Computed values

According to r²SCAN+rVV10, a parallel bilayer of BN midway between Ab Bc and Ab Ca stacking (out-of-plane pressure of 8 GPa, stacking labeled bottom to top, anions in uppercase) (remark: not checked against measurements) has an energy (enthalpy) relative to Ab Bc stacking of 13.64 meV per unit cell and a vdW gap d_vdW (atomic plane to atomic plane) of 2.948 Å.